| Compound | Space group | Case | Method | Remark | Cell spin magnetic moment [μB] | Largest local magnetic moment (spin contribution) [μB] |
|---|---|---|---|---|---|---|
| Ga4SeS3 | P-6m2 | Pb substituting for Ga (site 4 of 4), 1 in 24 | rMS-RPBEl | doubtful | 0.249 | 0.037 |
| gamma-magnesium orthosilicate | - | cadmium substituting for silicon, 25% Cd | PBEsol+D3(BJ) | - | 1.999 | 0.354 |